Computed values

With r²SCAN, we obtain for Ba2 Cu1 Se1 (Cmcm, no. 63) a computed VBM–CBM gap of 0.00 eV.
Calculations on Bi2 O6 Sr1 (P-31m, no. 162) with DD-r2SCANH with spin-orbit coupling yield a computed VBM–CBM gap of 3.76 eV. In experiments on it, the optical gap is 2.0 eV (diffuse reflectance).
Calculations on Bi1 Ca1 Li1 (Pnma, no. 62) with HSE yield a computed VBM–CBM gap of 1.09 eV.
With HSE, we obtain for Au3 O8 Rb7 W2 (P-42m, no. 111) a computed VBM–CBM gap of 0.17 eV.
Calculations on Ca1 Ge1 Te2 (Fd-3m, no. 227) with HSE yield a computed VBM–CBM gap of 2.29 eV.
Calculations on SnI2 (Pnma) with HSE yield a computed VBM–CBM gap of 2.23 eV. In experiments on SnI2 (C2/m), the band gap is 2.4 eV.
Calculations on Nb2 O5 (C2, no. 5) with HSE yield a computed VBM–CBM gap of 3.28 eV. When Nb2 O5 (phase not stated) is measured, the band gap is 3.49 eV (approximate).
Calculations on Rb2KPtH3 (P4/mmm) with r2SCAN+rVV10 yield a computed VBM–CBM gap of 1.61 eV.